Q: What does RPBE on r2SCAN geometries give for vacancy-mediated cadmium diffusion in VN in P-6m2 (on V's site, paired with a vacancy of V) (remark: not checked against measurements; a structure wasn't relaxed in its final electronic state; activation energies built on it missed their lab check)?
A: The barrier to migration parallel to the (001) plane is 2.53 eV, the upper-bound activation energy for migration in three dimensions is 2.80 eV and the highest transition-state energy among the impurity hops, referenced to the ground-state impurity–vacancy complex is 1.24 eV.

Task: estimate the optB86b-vdW on r2SCAN geometries result for In migration by the vacancy mechanism in ScAl in Pm-3m (on Al's site, paired with a vacancy of Al) (remark: not checked against measurements; an upper bound; activation energies built on it missed their lab check).
Answer: migration barrier in all three dimensions 2.46 eV and highest transition-state energy among the impurity hops, referenced to the ground-state impurity–vacancy complex 2.36 eV